Calculations on the (110) face of Mn-Al compound MnAl in No. 221 (t_film = 6.2 Å) with optB86b-vdW yield a DOS within ~0.2 eV of EF of 0.792 states/eV per atom, a spin polarization near EF of -27.54 % and a highest spin moment of any atom of 3.239 Bohr magnetons.
Calculations on YNi₂SiP in No. 107 with HSEsol yield a DOS within ~0.2 eV of EF of 0.282 states/eV per atom.
With MGGAC, we obtain for the (100) face of calcium palladium platinum germanide (CaPdPtGe₂) in No. 119 (t_film = 4.3 Å) a DOS within ~0.2 eV of EF of 0.626 states/eV per atom.
Calculations on the (100) face of Rh-Co-Ni compound RhCo₂Ni in No. 139 (t_film = 7.1 Å) with DFT (LDA) yield a DOS within ~0.2 eV of EF of 1.512 states/eV per atom, a spin polarization near EF of -55.62 % and a highest spin moment of any atom of 1.878 Bohr magnetons.
Calculations on the (010) surface of In4AsSb3 in C2/m (10.4 Å film) with DFT-PBEsol yield a DOS within ~0.2 eV of EF of 0.471 states/eV per atom.
With DFT (LDA), we obtain for tantalum nickel sulfide (Ta₂NiS₄) in No. 164 a DOS within ~0.2 eV of EF of 0.547 states/eV per atom and a highest spin moment of any atom of 0.000 Bohr magnetons.
Calculations on SrCa2Zn2 in Cmmm with DFT-r2SCAN yield a DOS within ~0.2 eV of EF of 0.780 states/eV per atom.
Calculations on the (100) face of titanium vanadium germanide (TiVGe) in No. 129 (t_film = 10.6 Å) with DFT-PBEsol yield a DOS within ~0.2 eV of EF of 0.909 states/eV per atom.
Calculations on the (11-20) surface of RhPd2In6 in P-3m1 (4.5 Å film) with DFT-PBEsol (remark: doubtful) yield a DOS within ~0.2 eV of EF of 0.636 states/eV per atom.
With DFT-PBEsol, we obtain for the Sc-Pt-Ag compound ScPtAg in No. 129 a DOS within ~0.2 eV of EF of 0.528 states/eV per atom, an arithmetic mean of the Voigt and Reuss shear moduli of 32.02 GPa, a polycrystalline Young's modulus (Hill) of 88.35 GPa, a c11 of 138.4 GPa, a c12 of 130.2 GPa and a c13 of 89.36 GPa.
Calculations on the (001) surface of Rh2AsSb in P21/c (8.7 Å film) with r2SCAN+SOC yield a DOS within ~0.2 eV of EF of 0.619 states/eV per atom.
Calculations on Pt4In in I4/m with DFT (LDA) yield a DOS within ~0.2 eV of EF of 1.050 states/eV per atom.
With BEEF-vdW, we obtain for the (110) face of Cr-Ru-Ir-Ga compound CrRuIrGa in No. 216 (t_film = 8.4 Å) (remark: not the ground state) a DOS within ~0.2 eV of EF of 0.864 states/eV per atom, a spin polarization near EF of 45.92 % and a highest spin moment of any atom of 2.352 Bohr magnetons.
With DFT-r2SCAN, we obtain for the V-Mo compound V₅Mo₄ in No. 139 a DOS within ~0.2 eV of EF of 0.912 states/eV per atom.
Calculations on a thin (110)-oriented layer of Mg-La compound Mg₈La (roughly 14 Å in thickness, corresponding to a {100} face of the cubic parent) with DFT-PBEsol yield a DOS within ~0.2 eV of EF of 0.633 states/eV per atom.
With DFT-PBEsol, we obtain for the (100) face of W-Cr compound WCr₅ in No. 12 (t_film = 8.6 Å) a DOS within ~0.2 eV of EF of 0.944 states/eV per atom.